Crystal & Case & Method & Remark & Isotropic hyperfine parameter a(⁶⁹Ga) [MHz] & ⁶⁹Ga anisotropic hyperfine parameter b (A∥ = a + 2b) [MHz] \\
\hline
β-gallium oxide & chromium replacing gallium, charge 0, spin 3/2, on the Ga site with 6 O at a mean 2.00 Å, about Cs symmetry, nucleus: Ga with 4 O at 1.83 to 1.87 Å, 3.35 Å from the atom with the most spin, mean of 2 alike & r²SCAN on HSE06 geometries & the isotropic part lacks core polarization; in a test radical the isotropic part was over 25% off the all-electron value & 14.7 & 0.82 \\
gallium nitride & boron replacing gallium neighboring a gallium monovacancy, charge -1, spin 1, about C1 symmetry, nucleus: Ga with 4 N at 1.92 to 1.95 Å, 3.98 Å from the atom with the most spin & PBEsol on HSE06 geometries & the isotropic part lacks core polarization & -37.8 & 1.48 \\